r²SCAN molecular dynamics predicts that one impact of a neutral 35 eV Ar atom on initially bare Si(100), with buckled dimers (p(2×2)), after adding 10.2 Cl per nm² (incident along the normal, aimed at a point 0.1 Å from the middle of the widest gap between the top atoms, on a line that passes 0.29 Å from Cl 1.1 Å below the top and 0.60 Å from Si 3.0 Å below the top, slab at 0 K, depths below the host's highest atom, negative above it) (remark: one trajectory, not a mean) has a nearest-neighbor distance of the projectile at t = 45.7 fs of 3.01 angstrom, a nearest-neighbor distance of the projectile at t = 68.7 fs of 2.56 angstrom, a nearest-neighbor distance of the projectile at t = 104.6 fs of 3.06 angstrom, a nearest-neighbor distance of the projectile at t = 142.7 fs of 3.21 angstrom, a nearest-neighbor distance of the projectile at t = 220.7 fs of 3.68 angstrom and a nearest-neighbor distance of the projectile at t = 259.5 fs of 3.98 angstrom.
r²SCAN molecular dynamics gives one impact of a neutral 15 eV Ar atom on chlorinated monoclinic HfO2(-111) with 2.3 terminal Cl per nm² and 6.9 bridging Cl per nm² (incident along the normal, aimed at a point 0.1 Å from the middle of the widest gap between the top atoms, on a line that passes 0.14 Å from O 0.6 Å below the top and 1.89 Å from Hf 0.1 Å below the top, slab at 0 K, depths below the host's highest atom, negative above it) (remark: one trajectory, not a mean) a nearest-neighbor distance of the projectile at t = 53.7 fs of 1.97 angstrom, a nearest-neighbor distance of the projectile at t = 58.9 fs of 2.08 angstrom, a nearest-neighbor distance of the projectile at t = 132.3 fs of 2.69 angstrom, a nearest-neighbor distance of the projectile at t = 195.3 fs of 3.09 angstrom, a nearest-neighbor distance of the projectile at t = 219.3 fs of 3.08 angstrom and a nearest-neighbor distance of the projectile at t = 267.3 fs of 3.69 angstrom.